Calculations on tetragonal Na2SrAsH (P4/mmm, no. 123) with HSE06 yield a calculated least direct gap of 2.11 eV, a calculated band gap with spin-orbit coupling of 0.96 eV and a calculated least direct gap with spin-orbit coupling of 2.01 eV.
Calculations on trigonal Ba3As2S8 (P-3m1, no. 164) with HSE06 yield a calculated least direct gap of 2.18 eV and a calculated band gap with spin-orbit coupling of 2.18 eV.